According to r²SCAN, Y2MgPdO5 (P21) has a formation energy of -2.85 eV/atom.
According to r²SCAN+U+rVV10, V2OCl4 (P42/mmc) has a formation energy of -1.73 eV/atom.
At the r²SCAN level, SrMoO3 (strontium molybdate(IV)) (C2/c) shows a formation energy of -2.60 eV/atom. In experiments on SrMoO3 (Pm-3m), the formation enthalpy is -2.653 eV/atom.
At the r²SCAN level, TiFeAl (P-3m1) shows a formation energy of -0.35 eV/atom.
According to r²SCAN, LaTiVO6 (P-1) has a formation energy of -3.25 eV/atom.
At the optB86b-vdW level, CO2 (Ima2) shows a formation energy of -1.10 eV/atom.
At the r²SCAN+U+rVV10 level, Li7CdMn6S7Br7 (P2/m) shows a formation energy of -1.30 eV/atom.
According to r²SCAN, ScB (P-6m2) has a formation energy of -0.67 eV/atom.
According to r²SCAN+rVV10, RhZn3Sb3 (Pm) has a formation energy of -0.18 eV/atom.
At the r²SCAN+U level, SrMnWO6 (P21/c) shows a formation energy of -2.44 eV/atom.
At the r²SCAN level, Sr3V4O12 (Im-3m) shows a formation energy of -2.88 eV/atom.
According to r²SCAN, Mo3CrRh11Pt (Pmm2) has a formation energy of -0.24 eV/atom.